hexagonal YNi$_{3}$B$_{2}$ in P6/mmm, #191 | r²SCAN | intraband plasma frequency 5.19 eV | Fermi velocity v$_{F}$ (rms) 4.15 ×10⁵ m/s | bulk resistivity × electron mean free path 9.07 ×10⁻¹⁶ Ω m² | lowest free-carrier plasma energy 4.50 eV | plasma frequency along the direction where it is highest 6.35 eV | ρ$_{0λ}$ along the best axis 7.67 ×10⁻¹⁶ Ω m²
rhombohedral Pt$_{2}$CuGa$_{3}$ in R$\bar{3}$c, #167 | r²SCAN | E$_{f}$ -0.49 eV per atom